Task: estimate the LDA+U result for ordered Hf0.5Ti0.5O2 (100) (No. 119) (5.9 Å thick layer) (remark: doubtful: it includes the strain energy of another functional's geometry).
Answer: surface energy 1.18 J/m2

Q: What does PBEsol give for the neutral Ge vacancy (site 6 of 9) in ordered Ge0.75Si0.25 (No. 8) (periodic cell with 36 atoms)?
A: The mean outward shift of the defect site's first shell of neighbours is -0.357 Å and the largest shift of a host atom is 0.453 Å.